{"formula": "CrB-type GaLa", "xc": "r2SCAN", "largest atomic moment [μB]": 0.03, "magnetisation [T]": 0.02, "size of the spin polarisation at Fermi level [%]": 42}